Simulation summary

| formula | case | theory | remark | result |
|---|---|---|---|---|
| the reaction CH3OH* → CH3O* + H* on Ru(0001) precovered with 1.3 (Cp) per nm² | 1.59 nm² cell | harmonic transition-state theory on RPBE//rev-vdW-DF2 | - | log₁₀ of the forward rate constant kf (s⁻¹) at 200 °C 7.7; log₁₀ of the forward rate constant kf (s⁻¹) at 300 °C 8.7; log₁₀ of the forward rate constant kf (s⁻¹) at 400 °C 9.3; log10 of the reverse rate constant in s⁻¹ at 300 °C, per site at unit coverages 4.4 |
| the reaction AlH* → Al* + H* on Al/Cu-terminated θ-CuAl2(101) | - | harmonic transition-state theory on optB88-vdW//rev-vdW-DF2 | the same calculation in rev-vdW-DF2 missed its lab check on barriers | log₁₀ of the forward rate constant kf (s⁻¹) at 200 °C 9.9; log₁₀ of the forward rate constant kf (s⁻¹) at 300 °C 10.4; log₁₀ of the forward rate constant kf (s⁻¹) at 400 °C 10.7; log10 of the reverse rate constant in s⁻¹ at 300 °C, per site at unit coverages 8.7 |
| reaction Si2H6* + F* → SiH3SiH2* + HF* on Si-terminated MnP-type RhSi(011) (axes b < a < c) precovered with 10.1 F per nm² | periodic surface cell of 1.58 square nanometres | harmonic transition-state theory on r2SCAN+rVV10//rev-vdW-DF2 | the same calculation in rev-vdW-DF2 missed its lab check on clean surfaces' barriers; the surface itself rearranges; an adsorbed state may be short-lived; the layer has a lower arrangement that the search missed; the barrier may be too high, as the path starts above the reactants' lowest state; the layer rearranges into a lower form than its reference; may include a further rebuilding of the surface; a lower path, on which other bonds change too, may exist | lg(kf/s⁻¹) at 200 °C, site-normalised, unit coverages -19.9; lg(kf/s⁻¹) at 300 °C, site-normalised, unit coverages -14.1; lg(kf/s⁻¹) at 400 °C, site-normalised, unit coverages -10.0 |
| surface step Al(CH3)2Cl* + ZrCl4* → Al(CH3)2Cl2* + ZrCl3* at the Al-terminated (110) facet of D0_23-type ZrAl3 | - | harmonic transition-state theory on optB88-vdW//rev-vdW-DF2 | the same calculation in rev-vdW-DF2 missed its lab check on barriers; the saddle is only one stage's, and another may be higher; DFT didn't follow the whole path | lg(kf/s⁻¹) at 200 °C, site-normalised, unit coverages 1.8; lg(kf/s⁻¹) at 300 °C, site-normalised, unit coverages 4.0; lg(kf/s⁻¹) at 400 °C, site-normalised, unit coverages 5.5; log10 of the reverse rate constant in s⁻¹ at 300 °C, per site at unit coverages 9.0 |